First-principles data

Task: estimate the PET-MAD-S 1.6 (machine-learned potential) result for CaMgSe2 in P4/mmm.
Answer: compression modulus 57 GPa

Task: estimate the SevenNet-l3i5 (machine-learned potential) result for K2ZnPbO4 in P2/m.
Answer: compression modulus 71 GPa

Q: What does PBEsol give for Ag3Al in P-6m2?
A: The compression modulus is 114 GPa.

Q: What does PET-OMat-S+D3(BJ) (machine-learned potential) give for Hf2Cl4I3Br in P1?
A: The compression modulus is 10 GPa.

Q: What does PBEsol give for YAl2GaN4 in Pm?
A: The compression modulus is 164 GPa.

Q: What does HSE06 give for Ca3PN3 in P4/mmm?
A: The compression modulus is 75 GPa.

Q: What does MACE-MPA-0 (machine-learned potential) give for ScAl2Ga2N5 in R3m?
A: The compression modulus is 155 GPa.

Q: What does PET-MAD-S 1.6 (machine-learned potential) give for Sr4Rh4PbSi3 in I4mm (remark: doubtful: it relaxed to a cell whose proportions differ from the given one's by over 8%)?
A: The compression modulus is 45 GPa.

Task: estimate the LDA result for Zn4S2SeTe in I-4.
Answer: compression modulus 73 GPa

Q: What does PBEsol give for PtPdAg4 in Pmmm?
A: The compression modulus is 155 GPa.

Task: estimate the PET-MAD-S 1.6 (machine-learned potential) result for In3GaSb4 in P-43m.
Answer: compression modulus 44 GPa

Q: What does BEEF-vdW give for CdGeTeO6 in P312?
A: The compression modulus is 112 GPa.

Q: What does SevenNet-l3i5 (machine-learned potential) give for HfZr3CN3 in P3m1?
A: The compression modulus is 244 GPa.

Task: estimate the PET-OMAD-S (machine-learned potential) result for Na3InI6 in R-3.
Answer: compression modulus 12 GPa

Q: What does N12 give for La2AsS in P4/mmm?
A: The compression modulus is 75 GPa.

When Cr (Im-3m) is measured, the bulk modulus is 160 GPa (bcc).
Task: estimate the r2SCAN result for bcc Cr.
Answer: compression modulus 285 GPa